compound	case	theory	remark	result
amorphous InGaZnO₄ with a low mass density of 4.75 g cm⁻³	Zn atom (neighbours O at 1.92, 1.97 and 2.00 Å; H at 1.65 Å; nearest metal Zn at 2.78 Å; 1.65 Å from the defect) at an O vacancy holding two H (charge 0; as two H on metals; the missing O was bonded to 1 Ga and 2 Zn; nearest metals Ga at 1.8 Å, Zn at 2.0 Å, Zn at 2.8 Å, In at 2.9 Å and Ga at 3.7 Å)	r2SCAN	such values missed their lab check; a learned potential made the glass	C_Q (e²qQ/h) of ⁶⁷Zn 20.5 MHz; quadrupole asymmetry parameter η 0.61
antiperovskite Ti₃AlC	r2SCAN-optimized geometry	LAK + Boltzmann transport with a constant mean free path	not checked against measurements; the lattice has imaginary phonons at 295 K in one or more functionals	transverse orbital magnetoresistance Δρ/ρ at Bλ = 100 T nm (averaged over three axes) 0.22 %; transverse orbital magnetoresistance Δρ/ρ at Bλ = 1000 T nm (averaged over three axes) 15 %; orbital magnetoresistance with field parallel to current (average of three axes, B times mean free path = 100 T nm) 0.026 %; orbital magnetoresistance with field parallel to current (average of three axes, B times mean free path = 1000 T nm) 1.0 %